r²SCAN+SOC run on MoPd6Zn [P4/mmm], neutral Zn vacancy, 32-atom cell, from the pure elements (remark: doubtful: it includes the strain energy of another functional's geometry) finished: defect formation energy = 2.30 eV
r²SCAN+rVV10 run on Y5NiPb3 [P63/mcm], neutral Pb vacancy, 36-atom cell, from the pure elements finished: defect formation energy = 3.13 eV
DFT-LDA run on Ge5Si3 [Amm2], neutral Ge vacancy (site 1 of 4), 48-atom cell, Ge-rich (remark: doubtful: it includes the strain energy of another functional's geometry) finished: defect formation energy = 3.22 eV
HSE06 hybrid DFT run on TaSr3NaO6 [R-3c, no. 167], neutral vacancy on the Na sublattice (V(Na)), 44-atom supercell, referenced to the pure elements (remark: doubtful: it includes the strain energy of another functional's geometry) finished: defect formation energy = 4.12 eV
HSE06 hybrid DFT run on RhRuTe4 [P21/c, no. 14], neutral vacancy on the Ru sublattice (V(Ru)), 24-atom supercell, referenced to the pure elements (remark: doubtful: it includes the strain energy of another functional's geometry) finished: defect formation energy = 1.14 eV
r2SCAN meta-GGA run on Sc5Sb4Bi [Immm, no. 71], neutral vacancy on the Sc sublattice (V(Sc)) (site 2 of 3), 30-atom supercell, referenced to the pure elements finished: defect formation energy = 4.07 eV
r2SCAN meta-GGA run on Ti4C2AsSe [P-6m2, no. 187], neutral Ti self-interstitial (Ti(i)), 32-atom supercell, referenced to the pure elements finished: defect formation energy = 3.78 eV
HSE06 hybrid DFT run on Zn6S3SeTe2 [Cm, no. 8], neutral vacancy on the Zn sublattice (V(Zn)) (site 3 of 6), 24-atom supercell, referenced to the pure elements (remark: doubtful: it includes the strain energy of another functional's geometry) finished: defect formation energy = 3.84 eV
MACE-MPA-0 (machine-learned potential) run on TaNb3V2C3 [P3m1], neutral Nb-on-Ta antisite, 36-atom cell, from the pure elements finished: defect formation energy = 0.25 eV
r²SCAN+D3(BJ) run on HfWTi2O8 [C2], neutral Hf-on-Ti antisite, 36-atom cell, from the pure elements finished: defect formation energy = -1.06 eV
DFT-LDA run on Ru2LaSrGe2 [P4mm, no. 99], neutral vacancy on the Sr sublattice (V(Sr)), 24-atom supercell, referenced to the pure elements (remark: doubtful: it includes the strain energy of another functional's geometry) finished: defect formation energy = 2.48 eV
r²SCAN+D3(BJ) run on CoC4N2H8O4 [C2/m, no. 12], neutral vacancy on the C sublattice (V(C)) (3-fold site), 38-atom supercell, referenced to the pure elements finished: defect formation energy = 4.88 eV
DFT (PBEsol) run on Nb4Ba5LiO15 [R-3m, no. 166], neutral vacancy on the O sublattice (V(O)) (site 3 of 3), 25-atom supercell, referenced to the pure elements finished: defect formation energy = 6.17 eV
HSE06 hybrid DFT run on Rh6LaSe8 [R-3, no. 148], neutral interstitial C atom (C(i)), 30-atom supercell, referenced to the pure elements (remark: doubtful: it includes the strain energy of another functional's geometry) finished: defect formation energy = 2.72 eV
r2SCAN meta-GGA run on MgLiKO2 [C2/m, no. 12], neutral vacancy on the Mg sublattice (V(Mg)), 30-atom supercell, referenced to the pure elements finished: defect formation energy = 7.50 eV
DFT (PBEsol) run on Fe3PtNi4 [I4/mmm], neutral Fe vacancy (next to 4 Fe and 8 Ni), 32-atom cell, from the pure elements finished: defect formation energy = 1.55 eV